B6O (Cmcm) was studied in DFT-r2SCAN, where its bulk modulus B$_{0}$ equals 236 GPa. In experiments on B6O (R-3m), the bulk modulus is 181 GPa. Within DFT-HSE06, BaIn$_{2}$GeN$_{4}$ (I$\bar{4}$2m, tetragonal) is found to have a calculated VBM–CBM gap of 0.91 eV. 3R-niobium disulfide (R3m, rhombohedral) was studied in r²SCAN+rVV10, where its energy barrier for interlayer sliding equals 1.55 meV/Å² and its interlayer slip barrier (harder-to-shear interface if there are two) equals 1.55 meV/Å². Within DFT-r2SCAN, Fe$_{4}$Pd$_{4}$B (I4/mmm, tetragonal) is found to have a net spin moment of 1.43 μB per atom. Lu$_{2}$Cu$_{3}$AlS$_{6}$ (P31m, trigonal) was studied in DFT-r2SCAN, where its net spin moment equals 0.00 μB per atom. Li$_{6}$OTe$_{2}$ (Fm$\bar{3}$m, cubic) was studied in DFT-r2SCAN, where its net spin moment equals 0.00 μB per atom. Within DFT-r2SCAN, KPdNb$_{7}$O$_{19}$ (Pc, monoclinic) is found to have a volume per atom of 12.8 A^3/atom. KSr$_{2}$NF$_{2}$ (P$\bar{3}$m1, trigonal) was studied in DFT-r2SCAN, where its net spin moment equals 0.00 μB per atom. orthorhombic scandium molybdate was studied in DFT-r2SCAN, where its volume per atom equals 18.1 A^3/atom. Within DFT-r2SCAN, Ba$_{4}$Ge$_{3}$O$_{10}$ (P2/c, monoclinic) is found to have a formation energy per atom of -2.54 eV/atom. Within DFT-HSE06, Zr$_{2}$N$_{2}$Se (Immm, orthorhombic) is found to have a formation energy per atom of -1.75 eV/atom. The (0001) surface of Sn4SbTe2 (R-3m) was studied in DFT-r2SCAN, where its E$_{surf}$ equals 0.21 J/m^2. LiUO3 (R3c) was studied in DFT-r2SCAN, where its formation energy per atom equals -3.19 eV/atom. Measurements on it find a formation enthalpy of -1522.3 kJ/mol (298.15 K, solution calorimetry). Within DFT-r2SCAN, the (31-2) surface of Bi2MgS4 (C2/m) is found to have an E$_{surf}$ of 0.41 J/m^2. Within r²SCAN, averaged at 300 K, over all directions, titanium dioxide (Pbcn, orthorhombic) is found to have an average effective mass of holes of 3.20 m₀. Measurements on TiO2 (anatase, I41/amd) find a hole mass of 0.8 m_e (298 K). RuIrP$_{2}$ (P2$_{1}$/m, monoclinic) was studied in DFT-HSE06, where its calculated VBM–CBM gap equals 0.00 eV.